First-principles data

formula; space group; case; functional; result; measured
Si2As2O; Cmc2_1; -; PBEsol; isotropically averaged refractive index n(λ → ∞) 3.037; -
diamond (C); -; -2% biaxial strain in the (001) plane; PBEsol; "isotropically averaged refractive index n(λ → ∞) 2.414; birefringence Δn (n_e − n_o) 0.059"; "unstrained C (diamond, Fd-3m): refractive index 2.4 (optical); unstrained C (graphite, P63/mmc): size of the birefringence 0.5 (single crystal)"